First-principles data

According to r²SCAN+rVV10, a full inhibitor layer of phenol (bound by phenol → C6H5O* + ½ H2) on clean (0001) facet of Ru (1.57 nm² cell, 2.5 molecules per nm²) has a largest opening diameter after removal of the most weakly bound molecule of 4.9 Å, a fractional surface coverage by the molecules' van der Waals spheres of 0.90, a diameter of the largest gap in the layer of 1.5 Å and a mean z_top of the molecules above the surface of 2.6 Å.
According to r²SCAN+rVV10, a full inhibitor layer of diethyl disulfide (bound by Et2S2 → 2 C2H5S*) on clean (110) facet of Mo (1.54 nm² cell, 2.6 molecules per nm²) has a largest opening diameter after removal of the most weakly bound molecule of 3.9 Å, a fractional surface coverage by the molecules' van der Waals spheres of 0.94, a diameter of the largest gap in the layer of 0.7 Å and a mean z_top of the molecules above the surface of 5.1 Å.
At the r²SCAN+rVV10 level, a full inhibitor layer of butylamine (bound by BuNH2 + OH* → C4H10N* + H2O) on amorphous HfO2 with 6.7 OH per nm² (1.19 nm² cell, 4.2 molecules per nm²) (remark: one patch of a glass that a learned potential made; the full layer is unfavourable at 200 °C and 100 Pa) shows a largest opening diameter after removal of the most weakly bound molecule of 3.1 Å, a fractional surface coverage by the molecules' van der Waals spheres of 0.94, a diameter of the largest gap in the layer of 1.4 Å and a mean z_top of the molecules above the surface of 4.2 Å.
At the r²SCAN+rVV10 level, a full inhibitor layer of bis(dimethylamino)dimethylsilane (bound by SiMe2(NMe2)2 → SiC4H12N* + C2H6N*) on bare TiN(100) (1.78 nm² cell, 1.1 molecules per nm²) shows a largest opening diameter after removal of the most weakly bound molecule of 9.0 Å, a fractional surface coverage by the molecules' van der Waals spheres of 0.72, a diameter of the largest gap in the layer of 2.9 Å and a mean z_top of the molecules above the surface of 4.0 Å.